| Formula | Space group | System | Functional | Result |
|---|---|---|---|---|
| Ta2Pt4Ni3 | - | (001) film, about 8 Å thick (on the ordered crystal's own axes), with Ru for the outermost Ni | DFT (PBEsol) | calculated VBM–CBM gap 0.00 eV |
| cadmium diarsenide | I4₁22 | Fe_As, on 1 of 16 sublattice sites | DFT (LDA) | calculated energy gap between occupied and unoccupied states 0.134 eV |